Ti substituting for Si at the coincidence interface of tetragonal WSi2(110) with N-terminated TiN(111), one solute atom per 0.71 nm², matched at 4:9 surface cells, rotated by 0.2°, TiN strained by 1.2% and 0.4% by RPBE (remark: not checked against measurements; an idealized interface, with no sites tried inside the TiN; the solute relaxes over 1 Å off that site) -> energy of the solute at its most stable segregation site minus that on a substitutional site in bulk WSi₂ -2.38 eV
layered hexagonal AlN alloyed with Ca and Zr (16.7% and 16.7% of the cation sublattice, respectively), flat layers imposed, in-plane cell vectors of the wurtzite phase's (0001) plane scaled by 0% biaxial strain, one special quasi-random Al₃₂Ca₈Zr₈N₄₈ cell by HSE06 on r2SCAN+rVV10 geometries (remark: not checked against measurements) -> anion-aligned VBM shift from the wurtzite film 0.40 eV, conduction-band edge referenced to that of the wurtzite film, with anion-site alignment -0.55 eV
the reaction Rh(CH2CHCH2)(CO)2* → Rh(CH2CCH2)(CO)2* + H* on Si-terminated MnP-type RhSi(011) (axes b < a < c) precovered with 7.6 I per nm², 1.58 nm² cell by RPBE//rev-vdW-DF2 (remark: an adsorbed state may be short-lived; the reactant is unbound in this method, so this means little) -> activation barrier relative to the adsorbed reactant 3.24 eV
subsurface interstitial O under the Si-terminated tetragonal MoSi2(112) surface, the most weakly bound atom of an adsorbed layer of 9.7 O atoms/nm² (8 per cell), with the others left on the surface, most stable site up to 2.15 Å deep by BEEF-vdW on rescaled rev-vdW-DF2 geometries (remark: the same calculation in rev-vdW-DF2 missed its lab check on pure metals; the layer reconstructs the surface, and other reconstructions may be lower; a whole plane shifted sideways, so it may depend on the slab's size; metastable, as a structure with a displaced host atom lies over 1 eV lower; reference state: metastable, as a structure with another adatom moved lies lower) -> relative energy vs. surface O 1.06 eV
bixbyite In2O3 (Ia-3), Mo on In's site next to interstitial F, charge +1, spin 1/2, on the In site with 6 O at a mean 2.19 Å, about C1 symmetry, nucleus: Mo with 6 O at 1.85 to 2.18 Å and 1 F at 2.07 Å, part of the defect and with the most spin by r2SCAN on HSE06 geometries -> local spin population from Voronoi analysis 0.813 electrons
reaction Rh(C2H4)2(acac)* → Rh(CH3C(O)CHC(CH2)O)(C2H4)2* + H* on Rh(111) precovered with 10.2 O per nm², 1.57 nm² cell, acac: acetylacetonate by harmonic transition-state theory on r2SCAN+rVV10//rev-vdW-DF2 (remark: the same calculation in rev-vdW-DF2 missed its lab check on clean surfaces' barriers; the energy of spin polarization is rev-vdW-DF2's; any barrier to entering the layer is left out; the slab's lower magnetic state isn't used; may be too fast, as any rise to the separated fragments isn't counted) -> base-10 logarithm of the reaction probability per incident gas molecule at 300 °C, if not blocked by the layer -0.2
α-cristobalite SiO2(101) with 4.9 single silanols per nm², band of the O-H stretch of weakly hydrogen-bonded OH bonded to Si (the higher in wavenumber of 2 such; 2 modes per cell) at the reacting site before the step O-SiMe3* + SiCl4 → O-SiCl3* + SiMe3Cl (earlier: SiMe3(NMe2) binds at O-H and loses NMe2 as HNMe2), 1.6 nm² cell by HSE06-D3(BJ) -> mean length of the bonds involved in the stretch 0.961 Å
the reaction Al(hfac)(CH3)* → Al(CH3)* + hfac* on Al/Cu-terminated θ-CuAl2(101), hfac: hexafluoroacetylacetonate by optB88-vdW//rev-vdW-DF2 (remark: this method puts whole depositions too far uphill; the surface itself rearranges) -> energy of reaction with all species adsorbed separately 1.09 eV
GaSb (#216), sheared along [001] on (110), cell otherwise free to relax by DFT (r2SCAN) -> relative volume change at 21% shear strain 1.1 %, relative volume change at 24.5% shear strain 1.6 %, relative volume change at 28% shear strain 2.1 %, relative volume change at 29.5% shear strain 2.3 %, relative volume change at 31.5% shear strain 2.5 %
amorphous In-Zn oxide (In:Zn = 2:1), O atom (bonded to 4 In; 3.78 Å from the defect) (the higher in coupling of 2 such) at interstitial H (charge -1; as a hydroxyl; nearest metals In at 2.4 Å, In at 2.7 Å, In at 2.7 Å, In at 2.8 Å and Zn at 2.8 Å) by HSE06 on r2SCAN geometries (remark: such values missed their lab check; a learned potential made the glass; the structure isn't a minimum in HSE06; it may ionize in a larger cell; metals trap two of the electrons, and in HSE06 such forms are almost never as stable as charge +1) -> electric quadrupole coupling constant C_Q of the O-17 nucleus 2.68 MHz
α-Ga₂O₃, Mg incorporated on the Ga sublattice, defect charge of +1 by DFT (r2SCAN) -> distance between Mg and its nearest O neighbour 1.91 Å, bond-stretching force constant k between Mg and its nearest O neighbor 9.1 eV/Å², Mg–O distance to the 2nd nearest O atom 1.97 Å, radial Mg–O force constant k_r (2nd closest neighbouring O atom) 7.6 eV/Å², Mg–O distance (3rd nearest O atom) 1.98 Å, Mg–O stretching force constant for the 3rd nearest O atom 5.8 eV/Å²
zinc-blende GaAs (#216), Be incorporated on the Ga sublattice complexed with an As monovacancy, total magnetic moment 1 μB for q = -1 and 0 μB for q = -2 by HISS (remark: one charge is never the lowest (negative U); the pair isn't bound at some charges; one vibration describes it poorly; the carrier moves to other atoms on the way, and a lower barrier may exist; such barriers missed their lab check, and real ones can be far lower) -> Marcus barrier for valence-band hole capture by the -2 charge state 0.25 eV
amorphous indium gallium oxide with an atomic In:Ga ratio of 2:1, O atom (bonded to 2 In and 2 Ga; 3.93 Å from the defect) at interstitial H (charge -1; as a hydroxyl; nearest metals Ga at 2.3 Å, Ga at 2.4 Å, In at 2.6 Å, In at 2.8 Å and Ga at 3.0 Å) by LAK on r2SCAN geometries (remark: such values missed their lab check; a learned potential made the glass; it may ionize in a larger cell; metals trap two of the electrons, and in HSE06 such forms are almost never as stable as charge +1; includes a lasting rearrangement of the glass; the sign means little, as η is near 1) -> electric quadrupole coupling constant C_Q of the O-17 nucleus 1.90 MHz
m-HfO₂, Y incorporated on the Hf sublattice complexed with interstitial Li, charge +1, spin 1/2, about C1 symmetry, nucleus: Hf with 7 O at 2.04 to 2.20 Å, 2.1 Å from the atom with the most spin by r2SCAN on HSE06 geometries (remark: a lower, rearranged state exists; the isotropic part lacks core polarization) -> Hf-177 isotropic HFCC -19.1 MHz, axial part (A∥ − A_iso)/2 of the ¹⁷⁷Hf hyperfine tensor -0.60 MHz
amorphous oxide with a metal composition of In:Ga:Zn = 1:1:4, O atom (bonded to 1 In and 2 Zn; to 1 In and 3 Zn without the defect; 2.67 Å from the defect) at an O vacancy holding one H (charge +1; as H on metal; the missing O was bonded to 1 In and 3 Zn; nearest metals Zn at 1.8 Å, Zn at 1.8 Å, Zn at 2.0 Å, In at 2.4 Å and Ga at 3.6 Å) by HSE06 on r2SCAN geometries (remark: such values missed their lab check; a learned potential made the glass) -> electric quadrupole coupling constant C_Q of the O-17 nucleus -5.38 MHz
beta-PbF₂ (111), reaction Pb(NMe2)* + F* + Ga(NMe2)3(g) → Pb(NMe2)2* + GaF(NMe2)2(g) at a top Pb atom (originally bonded to 7 F), 1.35 nm^2 surface supercell by RPBE//r2SCAN+rVV10 (remark: not checked against measurements; may include a rearrangement of the surface) -> ligand uptake energy (negative = exothermic) 1.16 eV
amorphous gallium zinc oxide with an atomic Ga:Zn ratio of 5:1, O atom (bonded to 3 Ga; 2.38 Å from the defect) at interstitial H (charge -1; as H on metal; nearest metals Ga at 1.7 Å, Ga at 1.9 Å, Ga at 2.7 Å, Ga at 3.3 Å and Ga at 3.4 Å) by HSE06 on r2SCAN geometries (remark: such values missed their lab check; a learned potential made the glass; usually not the lowest form at this charge) -> electric quadrupole coupling constant C_Q of the O-17 nucleus 5.73 MHz
ordered Hf₀.₅Zr₀.₅O₂ (#7), Ga incorporated on the Hf sublattice complexed with Ta incorporated on the Hf sublattice, polar orthorhombic phase, Hf and Zr in alternate (001) planes, charge +1, spin 1/2, about C1 symmetry, nucleus: Ta with 7 O at 1.92 to 2.27 Å, part of the defect, 4.22 Å from the atom with the most spin by hybrid DFT (HSE06) (remark: transition-metal guests' couplings missed their lab check; a lower, rearranged state exists; the PAW potential made test molecules' isotropic parts too large; the isotropic part lacks core polarization; in a test radical the isotropic part was over 25% off the all-electron value) -> A_iso(¹⁸¹Ta) 0.13 MHz
amorphous gallium zinc oxide with an atomic Ga:Zn ratio of 1:5, O atom (neighbours Zn at 1.96 Å (which has 4 O), Zn at 1.97 Å (4 O), Zn at 1.97 Å (4 O), Zn at 2.00 Å (4 O)), defect-free quenched model 7 in its rearranged, lower-energy state, convolved with a 1 eV broadening function, energy axis calibrated on the observed ZnO peak by LAK with a full core hole on r2SCAN geometries (remark: such values missed their lab check; a learned potential made the glass) -> O K-edge absorption onset at a cross section of 0.25 Mb 531.98 eV, center of mass of the O K-edge XAS spectrum between 528 and 548 eV 538.52 eV, O K-edge XAS peak position (1st of 3 peaks) 533.7 eV, hν at the 2nd of 3 O K-edge absorption maxima 537.2 eV, energy of the 3rd of 3 peaks in the O K-edge XAS spectrum 540.8 eV
Ni₂Si (#62), vacancy-mediated migration of In, at a Ni lattice site with a paired Ni vacancy, cell axes ordered b < a < c by RPBE on r2SCAN geometries (remark: not checked against measurements; activation energies built on it missed their lab check) -> migration energy along [100] 1.24 eV, upper bound on the migration barrier within the (001) plane 1.26 eV, upper limit on the migration energy for diffusion in all three dimensions 1.52 eV, highest saddle-point energy for solute jumps, relative to the most stable solute–vacancy pair 0.96 eV
amorphous SiC:H with a hydrogen content of 42 at.% (simulation cell Si₄₀C₄₄H₆₀), reaction Si-Si + H2S → Si-SH + H-Si of one molecule with one Si-Si bond, at a representative 2.31 Å Si–Si bond, attacked Si coordinated by 1 H, 2 C and 1 Si, leaving Si by 2 C and 2 Si at 103°, 113° and 114° to the bond by PBE0-D3(BJ) on r2SCAN+rVV10 geometries (remark: barely checked against measurements; the glass is a bond-switching model; other bonds change too; probably about 0.2 eV too low, to judge by coupled cluster on molecules) -> energy of the transition state with respect to the separated reactants (free molecule and glass) 2.40 eV, barrier height from the molecule's lowest-energy configuration adjacent to the bond 2.28 eV
clean (111) surface of Cu₂O following HBr adsorption to a coverage of 0.8 molecules/nm², 1.24 nm^2 surface supercell by r2SCAN+rVV10 (remark: a rebuilt layer, which a real surface needn't reach; its electronic state is in doubt) -> ΔE_vac vs. the unmodified surface (referenced to the potential deep in the slab) -0.08 eV
amorphous InGaZnO4 (cooled at 3 K/ps), O atom (neighbours Ga at 1.91 Å (which has 5 O), In at 2.07 Å (5 O), In at 2.12 Å (5 O); 2.42 Å from the defect) at an O vacancy (charge +2; the missing O was bonded to 3 In and 1 Zn; nearest metals In at 2.2 Å, In at 2.3 Å, In at 2.6 Å, Zn at 2.7 Å and Ga at 3.1 Å), 1 eV broadening, energy scale calibrated to ZnO's measured peak by r2SCAN with half a core hole (remark: not checked against measurements; a learned potential made the glass) -> σ_peak (O K-edge absorption, 1st of 5 peaks) 0.69 Mb, σ_abs at O K-edge peak 2 of 5 0.84 Mb, O K-edge absorption cross section at the 3rd of 5 peaks 0.90 Mb, O K-edge XAS intensity at the top of peak 4 of 5 (as a cross section) 0.91 Mb, O K-edge XAS intensity at the top of peak 5 of 5 (as a cross section) 0.45 Mb
amorphous In-Ga-Zn oxide (In:Ga:Zn = 4:1:1), O atom (bonded to 4 In; 3.31 Å from the defect) at an O vacancy (charge +2; the missing O was bonded to 2 In and 1 Ga; nearest metals Ga at 2.2 Å, In at 2.3 Å, In at 2.4 Å, Zn at 3.0 Å and In at 3.0 Å) by DFT (r2SCAN) (remark: not checked against measurements; a learned potential made the glass; includes a lasting rearrangement of the glass; without the cell's charged background, about 0.2 eV higher per unit of positive charge; with the core hole its sign may differ) -> initial-state O 1s core-level binding energy shift relative to the O average in the defect-free film -0.04 eV, initial-state oxygen 1s core-electron binding energy minus that of the same atom without the defect 0.13 eV